Simulation summary

Crystal	Space group	System	Method	Remark	Result
WC	P-6m2	Bi on C's site, rich limits set by the pure elements or spontaneous vacancies, ignoring other compounds	r²SCAN	not checked against measurements	defect formation energy of dissolved Bi, W-rich chemical potentials, bulk Bi reference 11.38 eV; defect formation energy of dissolved Bi, C-rich chemical potentials, bulk Bi reference 11.84 eV
bare Pt(111)	-	ordered monolayer of the phosphonic acid C6H7O3P (R-PO(OH)2 → RPO3H* + ½ H2, R = phenyl), 4.28 molecules per nm², 2 per cell	rev-vdW-DF2	this kind of calculation missed its lab check	d_SAM (top uncoated-surface atom to top adsorbate atom, excl. H) 7.1 Å
bare GaAs(110)	-	C atom (bonded to O, and to Ga of the surface) of intact adsorbed CO, coverage 0.74 per nm²	PBEsol ΔSCF on r2SCAN+rVV10 geometries	its lab check passed, but had no case like this; less sure, as electrons probably drifted into a level that the hole pulls down	BE(C 1s) relative to E_vac of the surface prior to adsorption (single-line experimental calibration) 292.01 eV
reaction Si3H8* → SiH3SiH2SiH2* + H* on Si-terminated C54-TiSi2(111) precovered with 3.9 (Cp) per nm²	-	1.82 nm² of surface per periodic cell	harmonic transition-state theory on rev-vdW-DF2	this method missed its lab check on clean surfaces' barriers; it may split as it lands; the layer has a lower arrangement that the search missed; the barrier may be too high, as the path starts above the reactants' lowest state; the barrier may be too low, as DFT didn't follow the whole path	log10 of the forward rate constant in s⁻¹ at 200 °C -5.7; log10 of the forward rate constant in s⁻¹ at 300 °C -2.7; log10 of the forward rate constant in s⁻¹ at 400 °C -0.5
amorphous In-Zn oxide (In:Zn = 5:1)	-	In atom (bonded to 5 O; to 6 O without the defect; 3.43 Å from the defect) at an O vacancy (charge +2; the missing O was bonded to 4 In; nearest metals In at 2.3 Å, In at 2.7 Å, In at 2.7 Å, In at 2.8 Å and In at 3.4 Å)	LAK on r2SCAN geometries	such values missed their lab check, which had only other elements; a learned potential made the glass; the sign means little, as η is near 1	C_Q(¹¹⁵In) 253 MHz
a-Si:H supercell of composition H12Si108 (hydrogen atomic fraction 10%)	-	reaction Si-H + CH3OH → Si-OCH3 + H2 of one molecule with one Si-H bond, at one 1.49 Å bond picked as typical, with the attacked Si bonded to 1 H and 3 Si, and the leaving H to 1 Si, with the molecule beside it, before it reacts	r2SCAN+rVV10	a learned potential made the glass	distance between the attacked Si and the leaving H 1.50 Å; distance between the attacked Si and the O of the molecule 3.87 Å; distance of the transferred hydrogen atom from the molecule's oxygen atom 0.97 Å; distance between the leaving H and the transferred H 2.11 Å
interstitial O near the interface of HfO2/SiO2 on Si0.75Ge0.25(001) strained to Si	-	0.0 Å into the Si0.75Ge0.25 from interface 1, the upper (001) face of Si0.75Ge0.25 against SiO2, bonded to 2 Si at charge 0, bonded to 2 Si at charge -2, Fermi level at the VBM of Si0.75Ge0.25, against O2 molecules	HISS	one site in one model; the defect moves or rebonds away from this site; not converged with the cell's size; not checked against measurements	ΔEf, charge state 0 -4.17 eV
gas-phase reaction Ru(CO)4(NMe3) → Ru(CO)4 + NMe3	-	-	ωB97M-V//PBE0-D3(BJ)	this method missed its lab check	reaction Gibbs free energy at 500 K and 1 bar 7 kJ mol⁻¹
wurtzite aluminium nitride	-	defect pair of a Be-on-Al substitution and a B-on-Al substitution, charge 0, spin 1/2, about C1 symmetry, nucleus: Be with 3 N at 1.70 to 1.71 Å, part of the defect, 2.74 Å from the atom with the most spin	HSE	-	p-orbital spin population in the atom's PAW sphere -0.001 electrons
amorphous mixed oxide of indium, gallium and zinc in the atomic proportions 2:1:1	-	In atom (bonded to 5 O; 3.77 Å from the defect) at an O vacancy holding one H (charge +1; as H on metal; the missing O was bonded to 1 In, 2 Ga and 1 Zn; nearest metals Ga at 1.8 Å, Zn at 1.8 Å, In at 2.2 Å, Ga at 2.9 Å and In at 3.7 Å)	r²SCAN	not checked against measurements; a learned potential made the glass; without the cell's charged background, about 0.2 eV higher per unit of positive charge; with the core hole its sign may differ	In 1s binding energy shift without final-state effects, relative to the In average in the defect-free film 0.02 eV; initial-state contribution to the In 1s binding energy shift, referenced to the same atom with no defect present -0.20 eV
tetragonal strontium titanium oxide	-	defect pair of the H interstitial and a Mg-on-Ti substitution, charge 0, spin 1/2, about C1 symmetry, nucleus: Mg with 6 O at 1.96 to 2.09 Å and 1 H at 2.00 Å, part of the defect, 2.05 Å from the atom with the most spin	HSE	this charge is never the stable one; some of the distortion may be the host's own	²⁵Mg NQCC -1.80 MHz; electric field gradient asymmetry parameter 0.83; site spin magnetisation (Voronoi-cell integration) -0.004 electrons; Ns↑ − Ns↓ in the atom's PAW sphere -0.001 electrons; p-orbital spin population in the atom's PAW sphere -0.001 electrons; d contribution to the site's PAW-sphere spin magnetisation -0.001 electrons
β-Si3N4(0001) functionalized with NH2 at 6.0/nm² and NH at 6.0/nm²	-	band of the symmetric N-H stretch of NH2 bonded to Hf (2 modes per cell) at the reacting site after the step N-Hf(NH2)(NMe2)2* + NH3 → N-Hf(NH2)2(NMe2)* + HNMe2 (earlier: Hf(NMe2)4 binds at N-H and loses NMe2 as HNMe2, then NH3 replaces the grafted group's NMe2 with NH2, releasing HNMe2), cell covering 1.5 square nanometres	GGA-PBEsol	another conformer than in r2SCAN+rVV10; the product may have lower forms	mean internuclear distance r of the bonds taking part in the stretch 1.022 Å
Ga7AlAs8	F-43m	Pd on Al's site, an ordered alloy	DD-RSH-CAM	-	nearest-neighbour Pd–As distance, charge state +1 2.41 Å; displacement of Pd from the lattice site in charge state +1 0.03 Å; nearest-neighbour Pd–As distance, charge state 0 2.40 Å; displacement of Pd from the lattice site in charge state 0 0.04 Å; nearest-neighbour Pd–As distance, charge state -1 2.43 Å; displacement of Pd from the lattice site in charge state -1 0.06 Å
OH- and H-passivated Si(100)-2×1 (one of each per dimer, OH lining one side of the row and H the other)	-	Ti atom (bonded to 4 O, and to O of the surface) of intact adsorbed Ti(OMe)4, surface coverage 0.85 nm⁻²	r2SCAN ΔSCF on r2SCAN+rVV10 geometries	not checked against measurements; the surface is metastable, as it has a lower form; at best metastable, as a reacted form is lower; less sure for a transition metal in a compound	initial-state part of the Ti 2p3/2 shift (relative to Ti bonded to 4 O in gaseous Ti(OMe)4) 0.50 eV
a-GaZnO (Ga:Zn = 5:1)	-	O atom (bonded to 2 Ga and 1 Zn; 3.06 Å from the defect) at an O vacancy (charge +2; the missing O was bonded to 2 Ga and 1 Zn; nearest metals Ga at 2.1 Å, Ga at 2.5 Å, Zn at 2.6 Å, Ga at 2.9 Å and Ga at 3.3 Å)	LAK on r2SCAN geometries	such values missed their lab check; a learned potential made the glass; includes a lasting rearrangement of the glass	nuclear quadrupole coupling constant C_Q of ¹⁷O 5.97 MHz
wurtzite GaN	P63mc	Fe on Ga's site next to In on Ga's site, charge 0, spin 5/2, about Cs symmetry, nucleus: Ga with 4 N at 1.94 to 1.95 Å, 3.17 Å from the atom with the most spin, mean of 2 alike	r2SCAN on HSE06 geometries	the isotropic part lacks core polarization; in a test radical the isotropic part was over 25% off the all-electron value	gallium-69 contact hyperfine constant 7.07 MHz; ⁶⁹Ga anisotropic hyperfine parameter b (A∥ = a + 2b) 0.98 MHz